Calculated properties

formula & space group & method & net spin moment [μB/atom] \\
\hline
zirconium cobalt cadmium boride Zr₃Co₁₁Cd₂B₂ & R3̄m, #166 & r2SCAN meta-GGA & 0.0 \\
Y₅Rh₄ intermetallic & Pnma, #62 & r2SCAN meta-GGA & 0.0 \\
LiLa₃Mg₂Ag₃As₆ & R3, #146 & r2SCAN meta-GGA & 0.0 \\
titanium nitride Ti₃N₂ & Immm, #71 & r2SCAN meta-GGA & 0.0 \\